{"formula": "Ta(NtBu)(NEt2)3 adsorbed on bare MgO(100)", "case": "intact molecule, surface coverage 0.57 nm^-2", "xc": "rev-vdW-DF2//r2SCAN+rVV10", "remark": "not checked against measurements", "adsorption energy, defined as E(adsorbate/surface) − E(surface) − E(free adsorbate) [eV]": -0.88}
{"formula": "Cl on Te's site in free-standing monolayer GaTe", "xc": "HSE", "preferred charge state when the Fermi level lies at the middle of the band gap [e]": 1, "largest stable q (signed) [e]": 1, "lower limit of the stable charge-state range [e]": -1}
{"formula": "bare m-WO3(001) surface", "case": "ordered monolayer of the phosphonic acid C11H25O4P (R-PO(OH)2 → RPO3H* + H*, R = 11-hydroxyundecyl, H* on a surface anion), 3.69 molecules per square nanometre, with 2 in the computational cell", "xc": "BEEF-vdW on rev-vdW-DF2 geometries", "remark": "not checked against measurements; protons moved, so the layer isn't quite the equation's product", "SAM formation energy per molecule vs the unfunctionalized surface and gas-phase precursor (negative if exothermic) [eV]": -2.00}
{"formula": "monoclinic zirconia", "case": "Zr-site Hg (Hg_Zr), spin-polarized, total moment 1 μB at charge state +1 and 0 μB at charge state 0, not the lowest-energy structure but a metastable one at charge state +1", "xc": "HSE", "remark": "such energies were too low in their lab check", "classical (Franck-Condon) emission energy for radiative electron capture at charge +1 [eV]": 3.36, "vertical optical ionization energy, electron to the conduction band, initial charge state 0 [eV]": 5.20}
{"formula": "Si(100)-(2×1) with two H per dimer, one on each dimer atom", "case": "reaction RuO4 → RuO3* + O* (with further changes of bonds, opening one of the surface's Si-Si bonds, with one of its O inserted into a bond of the surface), surface cell area 1.18 nm²", "xc": "HSE06-D3(BJ)//r2SCAN+rVV10", "remark": "r2SCAN+rVV10 missed its lab check on barriers; a higher saddle may lie on the way; a spin crossing wasn't calculated; a structure isn't fully relaxed; an unconfirmed saddle; other bonds change too; the path was followed in a higher electronic state", "apparent activation energy relative to the separated reactants [eV]": -5.49, "highest barrier measured from an on-path minimum [eV]": 0.19}
{"formula": "amorphous InGaZnO4", "case": "Ga atom (bonded to 4 O; 2.87 Å from the defect) at an O vacancy holding one H (charge -1; as H on metal; the missing O was bonded to 2 In and 1 Zn; nearest metals In at 2.0 Å, In at 2.1 Å, Zn at 2.4 Å, Ga at 2.8 Å and Ga at 2.9 Å)", "xc": "LAK on r2SCAN geometries", "remark": "such values missed their lab check; a learned potential made the glass; metals trap two of the electrons, and in HSE06 such forms are almost never as stable as charge +1; the sign means little, as η is near 1", "NQCC C_Q for Ga-71 [MHz]": -8.8}
{"formula": "the gas-phase reaction ZnBr2 → ZnBr + Br", "xc": "CCSD(T)//PBE0-D3(BJ)", "reaction enthalpy at 298 K [kJ/mol]": 381.4}
{"formula": "Cu3Al", "sg": "Pmmn", "case": "r2SCAN structure, axes a < c < b", "xc": "r²SCAN", "⟨vF⟩ [×10⁵ m/s]": 10.5}
{"formula": "unrelaxed (coherent) Si0.75Ge0.25(001)-(2×1) layer with the in-plane lattice of Si, −1.0% strain, Cl-terminated surface", "case": "reaction SiH4(g) + Cl* → H* + SiH3Cl(g) (exchange with a surface group; the two bonds swap partners) at a surface Si atom, 2.36 nm² supercell", "xc": "rev-vdW-DF2//r2SCAN+rVV10", "remark": "not checked against measurements; one random arrangement of the alloy", "E_ads before reaction (negative = bound) [eV]": -0.13, "reaction energy after desorption of the gaseous product, relative to the separated reactants [eV]": 0.01, "reaction energy from separated reactants to adsorbed products, before desorption [eV]": 0.08}
{"formula": "clean (100) surface of TiN", "case": "reaction Ru(EtCp)2 → C14H17Ru* + H* (by C-H scission, on the surface's metal atoms; Ru(EtCp)2 = bis(ethylcyclopentadienyl)ruthenium) at a full inhibitor layer of hexamethyldisilazane (bound by SiMe3(NHSiMe3) → Si2C6H18N* + ½ H2; 1.7 per nm²), less one molecule per cell,, 1.78 nm² surface unit cell, gas-phase pressure of 10 Pa", "xc": "transition-state theory on r2SCAN+rVV10", "remark": "not checked against measurements; from a constrained structure, not a true saddle; with estimated vibrations", "Arrhenius Ea of the reaction from the adsorbed state at 250 °C [eV]": 0.91, "log10 of the prefactor of the reaction from the adsorbed state in s⁻¹ at 250 °C": 13.5, "log10 of the surface reaction rate constant relative to the adsorbed state, k in s⁻¹, T = 250 °C": 4.7, "log10 of the reaction probability per surface collision at 250 °C": -1.9}
{"formula": "bixbyite indium oxide", "case": "defect pair of a missing In atom and In-site Hf (v_In–Hf_In), charge -2, on the In site with 6 O at 2.18 Å and the In site with 6 O at 2.13 to 2.23 Å, atom: O with 3 In at 2.04 to 2.13 Å, 2.5 Å from the defect", "xc": "r²SCAN", "ground-state q_Bader(O) [e]": -1.25, "Bader charge difference Δq of O (defective minus pristine crystal) [e]": 0.04}
{"formula": "amorphous In-Ga oxide (In:Ga = 3:1)", "case": "O atom (bonded to 2 In and 1 Ga; 3.13 Å from the defect) at interstitial H (charge -1; as a hydroxyl; nearest metals In at 2.6 Å, Ga at 2.8 Å, Ga at 2.8 Å, In at 2.9 Å and Ga at 3.0 Å)", "xc": "r²SCAN", "remark": "not checked against measurements; a learned potential made the glass; it may ionize in a larger cell; metals trap two of the electrons, and in HSE06 such forms are almost never as stable as charge +1; without the cell's charged background, about 0.2 eV higher per unit of positive charge; with the core hole its sign may differ", "initial-state O 1s core-level binding energy shift relative to the O average in the defect-free film [eV]": -0.19, "initial-state ΔBE(O 1s) vs. the same atom without the defect [eV]": -0.29}
{"formula": "a-InGaZnO (In:Ga:Zn = 2:1:2)", "case": "Zn atom (neighbours O at 1.93, 1.97 and 2.01 Å; H at 1.62 Å; nearest metal Zn at 3.00 Å; 1.62 Å from the defect) at interstitial H (charge -1; as H on metal; nearest metals Zn at 1.6 Å, In at 2.1 Å, Zn at 2.5 Å, Ga at 2.5 Å and Zn at 3.2 Å)", "xc": "LAK on r2SCAN geometries", "remark": "such values missed their lab check; a learned potential made the glass; usually not the lowest form at this charge; includes a lasting rearrangement of the glass", "⁶⁷Zn quadrupole coupling constant (C_Q) [MHz]": 19.8, "quadrupolar asymmetry parameter ηQ": 0.66}
{"formula": "Pca21-phase ZrO2 with Ce on 6.25% of cation sites, the Ce dopants taking adjacent cation planes normal to the polar phase's c axis in succession", "case": "Zr30Ce2O64 cell at zero stress, coherent polarization reversal along the Pbcm pathway, O ions moving across the cation planes", "xc": "r²SCAN", "remark": "not checked against measurements", "ΔEsw (switching barrier) [meV per formula unit]": 140.0, "energy of the switched state relative to the initial state, with the dopant sites unchanged [meV per formula unit]": 0.0, "half of the polarisation reversal 2P_s along the c-axis [μC/cm2]": 69.8}
{"formula": "the gas-phase abstraction RuCl4 + H → RuCl3 + HCl", "xc": "ωB97M-V//ωB97X-D3(BJ)", "remark": "this method missed its lab check on transition metals' reaction enthalpies; a ground state's spin is unsure", "enthalpy of reaction at 298 K [kJ/mol]": -201.4, "ΔG_rxn (100 °C, 1 bar) [kJ/mol]": -225.1, "ΔG_rxn (200 °C, 1 bar) [kJ/mol]": -231.5, "ΔG_rxn (300 °C, 1 bar) [kJ/mol]": -237.6, "ΔG_rxn (400 °C, 1 bar) [kJ/mol]": -243.5}
{"formula": "L21 CuAuZn2", "case": "r2SCAN-relaxed structure", "xc": "LAK", "remark": "the lattice has imaginary phonons at 295 K in one or more functionals", "ρ₀λ figure of merit in the constant-mean-free-path approximation [×10⁻¹⁶ Ω m²]": 8.09}